InGaZnO4 (P2/m, no. 10), zinc–oxygen divacancy, Ga and Zn ordered in rows, charge +1, spin 1/2, on the O site with 2 Ga and 2 Zn at a mean 1.99 Å, about C1 symmetry, nucleus: Ga with 4 O at 1.84 to 1.96 Å, 3.84 Å from the atom with the most spin by HSE06 (remark: the isotropic part lacks core polarization) => gallium-69 hyperfine parameter along the principal axis of weakest coupling -8.54 MHz, intermediate-magnitude principal value of the ⁶⁹Ga hyperfine tensor -9.05 MHz, principal value of A(⁶⁹Ga) with the greatest magnitude -9.39 MHz
parallel bilayer of SnSe2 on HfSe2 midway between AbC AbC and AbC BcA stacking, stacking notation starts at the bottom, capitals mark anions, common in-plane lattice imposed on the layers by LDA (remark: not checked against measurements) => total energy relative to the AbC AbC-stacked bilayer 28.39 meV per unit cell, vertical distance between the nearest atomic planes of adjacent layers 3.018 Å, potential step (top vacuum minus bottom vacuum) -41.1 mV
gas-phase reaction WO2F2 → WO2F + F by a collision-limit estimate on ωB97M-V//PBE0-D3(BJ) with Lindemann falloff (remark: not checked against measurements) => lg(k_upper / s⁻¹) at 300 °C, 100 Pa of N2 -35.4
gas-phase reaction Ge(CH2SiMe3)Cl3 → GeCl3 + CH2SiMe3 by a collision-limit estimate on ωB97M-V//PBE0-D3(BJ) (remark: not checked against measurements) => upper limit of log10 k∞ (k∞ in s⁻¹) at 200 °C -16.3, upper limit of log10 k∞ (k∞ in s⁻¹) at 300 °C -9.8, upper limit of log10 k∞ (k∞ in s⁻¹) at 400 °C -5.3
ZrCl (R-3m), r2SCAN structure by r2SCAN + Boltzmann transport with a constant relaxation time (remark: this method missed its lab check on Hall coefficients for a constant mean free path; without dispersion, so weakly bound layers or chains may lie too far apart; the lattice has imaginary phonons at 295 K in one or more functionals; the mean Hall coefficient's sign depends on the scattering that is assumed; so anisotropic that a polycrystal's value can lie far from the mean; numerically unsure, as it hardly conducts in one direction) => low-field Hall coefficient R0 for H ∥ a at T = 295 K -73.5 ×10⁻¹⁰ m³/C, weak-field ordinary Hall constant at 295 K for a c-axis field (positive if hole-like) 48.5 ×10⁻¹⁰ m³/C, orientationally averaged weak-field ordinary Hall coefficient at 295 K -32.8 ×10⁻¹⁰ m³/C
otherwise saturated H/Si(110) surface, reaction GeH3SiH3(g) → GeH2SiH3* + H* (dissociative adsorption) at two bonded surface atoms (bare Si and bare Si), A_cell = 1.25 nm² by HSE06-D3(BJ)//r2SCAN+rVV10 (remark: r2SCAN+rVV10 missed its lab check on barriers) => E(TS) − E(adsorbed reactants) 0.36 eV, energy of the activated complex with the isolated reactants taken as zero -0.33 eV, reverse activation barrier Ea,r 2.38 eV, overall kinetic barrier (largest E_later − E_earlier over all pairs of states) 0.36 eV
amorphous multicomponent oxide with In, Ga and Zn cations in a mole ratio of 10:1:1, O atom (bonded to 4 In; 2.50 Å from the defect) at an O vacancy (charge +2; the missing O was bonded to 4 In; nearest metals In at 2.1 Å, In at 2.3 Å, In at 2.7 Å, In at 2.9 Å and In at 3.2 Å) by r2SCAN (remark: such values missed their lab check; a learned potential made the glass) => ¹⁷O quadrupole coupling C_Q (eQV_zz/h) -1.50 MHz, quadrupole asymmetry parameter η 0.68
monoclinic HfO2, substitutional S impurity at the O site, charge +1, spin 1/2, on the O site with 3 Hf at a mean 2.08 Å, about C1 symmetry, nucleus: Hf with 6 O at 2.05 to 2.25 Å and 1 S at 2.43 Å, 2.43 Å from the atom with the most spin by HSE06 (remark: this charge is never the stable one; the isotropic part lacks core polarization) => ¹⁷⁷Hf HFC principal value Aii (lowest in magnitude) 4.36 MHz, ¹⁷⁷Hf HFC principal value Aii (second largest in magnitude) 5.08 MHz, ¹⁷⁷Hf HFC principal value Aii (greatest in magnitude) 14.0 MHz
O-covered Mo(110) (0.50 ML, threefold sites, 2×1), N atom (bonded to 2 C and Hf) of intact adsorbed HfCp(NMe2)3, adsorbed at a surface density of 0.89 × 10¹⁴ per cm² by RPBE ΔSCF on r2SCAN+rVV10 geometries (remark: not checked against measurements; at best metastable, as a reacted form is lower; the hole is probably overscreened in this small cell) => shift in nitrogen 1s binding energy from that of nitrogen bonded to 2 C and Hf in cyclopentadienyltris(dimethylamido)hafnium vapour, on adding the work function of the surface without the adsorbate 0.12 eV
TiO2 (rutile phase, 8-f.u. supercell, 1 Ti replaced with Ge), film of Cm symmetry, (110) orientation, epitaxially clamped to RuO2, axes of the rutile aristotype, a ≤ b convention by LDA (remark: the same calculation in PBEsol on the r2SCAN+rVV10 structure missed its lab check; for one orientation of the dopants) => aa component of the electronic dielectric tensor 7.13, ion-clamped dielectric constant along b 7.13, optical-frequency dielectric constant for E ∥ c 8.12
perovskite (SrTiO3)_4 containing 1 substitutional Zr at Ti positions, film orientation: (001), biaxial strain: +1%, space group: P1, axes: pseudocubic with a ≤ b, single domain, temperature: 0 K, fixed strain by PBEsol (remark: the same calculation in r2SCAN+rVV10 missed its lab check; for one orientation of the dopants; the cell is polar, so this may be a frozen ferroelectric's response; omits the quantum motion that keeps real SrTiO3 non-polar) => min. principal dielectric constant (static) 51.4, intermediate principal static dielectric constant 59.3, ε_static (largest eigenvalue) 71.9
elementary step CH2CHC* → CHCHC* + H* on the Ru/Si-terminated (110) surface of RuSi in the CsCl structure type by harmonic transition-state theory on r2SCAN+rVV10//rev-vdW-DF2 (remark: the same calculation in rev-vdW-DF2 missed its lab check on barriers) => lg(k_fwd/s⁻¹) at 200 °C -1.3, lg(k_fwd/s⁻¹) at 300 °C 1.2, lg(k_fwd/s⁻¹) at 400 °C 3.0, log10 kb (s⁻¹ per site, unit coverages) at 300 °C 3.3
Cu3Au-type HfIr3 by r2SCAN+SOC (remark: not checked against measurements) => λep 0.342, transport electron-phonon coupling constant λtr 0.339, ω_log 16.4 meV
Ti2SnC MAX phase (P63/mmc, no. 194) by RPBE (remark: not checked against measurements) => combined area of the spin-up and spin-down Fermi surfaces 22.6 Å⁻², average Fermi velocity 5.23 ×10⁵ m/s, electronic density of states at the Fermi energy, N(EF) 0.461 states/(eV atom)
cubic AlAs, interstitial B by r2SCAN with HSE06 band edges (remark: a lower state may be missing; the guest may have taken a host atom's site; an unsure finite-size correction) => transition level (3+/+) above Ev 0.41 eV, transition level (3+/+) below Ec 1.68 eV
aqueous conversion of [Mn(NH3)3(H2O)3]²⁺ (octahedral, sextet) to [Mn(NH3)3(H2O)2]²⁺ (trigonal bipyramidal, sextet), any H2O consumed or released counted as liquid water by r2SCAN-D4/SMD//B3LYP-D4 with no outer waters (remark: not checked against measurements) => change in standard Gibbs free energy at 25 °C 10.6 kJ/mol
amorphous Al2O3 with 7.2 oxygen atoms per nm² of its clean surface exchanged for chlorine at 2 Cl per O, removal of one surface atom as AlCl3(g), 1.11 nm² slab cell by rev-vdW-DF2//r2SCAN+rVV10 (remark: not checked against measurements; a rebuilt layer, which a real surface needn't reach; an upper bound; one patch of a glass that a learned potential made) => lowest removal energy found among the sites, with any ligands supplied by the surface 0.89 eV
an adlayer of NO on Si-terminated NiSi2(111), 1.15 nm² cell by rev-vdW-DF2 (remark: not checked against measurements; the surface itself rearranges) => coverage-averaged adsorption energy at 0.9/nm², per adsorbate, negative when stable -1.63 eV, coverage-averaged adsorption energy at 10.4/nm², per adsorbate, negative when stable -2.00 eV, coverage-averaged adsorption energy at 13.0/nm², per adsorbate, negative when stable -1.64 eV
Ru–ring bond cleavage in Ru(cyclo[CH2CHCHCHCHCH])(C6H6)* on Ru(0001) to give adsorbed Ru(C6H6) and adsorbed cyclo[CH2CHCHCHCHCH] by harmonic transition-state theory on optB88-vdW//rev-vdW-DF2 (remark: the same calculation in rev-vdW-DF2 missed its lab check on barriers; the barrier may be far too high, as the path may not begin at the reactant's lowest pose) => lg(k_fwd/s⁻¹) at 200 °C 6.3, lg(k_fwd/s⁻¹) at 300 °C 7.7, lg(k_fwd/s⁻¹) at 400 °C 8.7, log10 kb (s⁻¹ per site, unit coverages) at 300 °C 1.2
gas-phase dissociative ionization e⁻ + AlF3(PMe3) → AlF3 + PMe3⁺ + 2 e⁻ by ωB97M-V//ωB97X-D3(BJ) (remark: not checked against measurements) => thermochemical threshold Eth(0 K) 9.27 eV
amorphous Ta2O5 with 4.7 OH per nm², reaction O-H* + HfCl4 → O-HfCl3* + HCl at a full inhibitor layer of butanethiol (bound by BuSH + OH* → C4H9S* + H2O; 3.1 per nm²), less one molecule per cell,, 1.27 nm² cell by r2SCAN+rVV10 (remark: not checked against measurements; an unconfirmed saddle; one patch of a glass that a learned potential made; the slab has a lower form) => transition-state level, with the zero of energy at the separated reactants -1.03 eV, ETS − EIS, with the adsorbed state as initial state (IS) 0.79 eV, ΔE‡ shift of the TS level by the inhibitor (inhibited − uninhibited, best site on each) 0.35 eV
complex of added fluorine and a trivalent carbon center (back-bonded to three Si) near the interface in structural model 3 of SiO2-covered polar-face 4H-SiC, depth 0.9 Å in the 4H-SiC, SiO2 on C-face (000-1), interface 2 by HSE06 (remark: one site in one model; the site was built around H, so may be tight; a lower structure may be missing; not checked against measurements) => ΔEr for passivation at EF = (Ec + Ev)/2 of 4H-SiC (atoms exchanged with F2 molecules, negative = exothermic) -3.25 eV, passivation reaction energy (negative if exothermic) from HF, releasing 1/2 H2 (Fermi level at mid-gap of 4H-SiC) -0.35 eV
AlN:Lu (25 cat%), layered hexagonal structure with the layers fixed flat, zero pressure, one Al36Lu12N48 SQS by r2SCAN+rVV10 => effective coordination number (ECN) of Al 4.3, mean Al bond length 1.967 Å, effective coordination number (ECN) of Lu 4.8, mean Lu bond length 2.183 Å, effective coordination number (ECN) of N 4.2, mean N bond length 2.005 Å
otherwise adsorbate-free Si0.5Ge0.5(001) 2×1 surface, epitaxially strained to Si (−2.0%), reaction SiH2Cl* → SiHCl* + H* (decomposition of an adsorbed fragment; the group's H moves to a surface Si atom that is two bonds from its site, and its Si atom bonds to a surface Ge atom that is two bonds from its site) at the two atoms of one dimer (Si-SiH2Cl and Si-Cl), in-plane supercell area 2.36 nm² by r2SCAN+rVV10 (remark: one random arrangement of the alloy; the saddle may be that of another motion) => zero-point correction to the activation barrier -0.04 eV